DFT results

Compound; Symmetry; System; Theory; Result
A15 Nb₃Al; Pm3̄n; (221) surface plane; GGA-PBEsol; surface energy γ 2.32 J m-2
Mn₃GeTe; P4/nmm; -; r²SCAN+rVV10; B0 33 GPa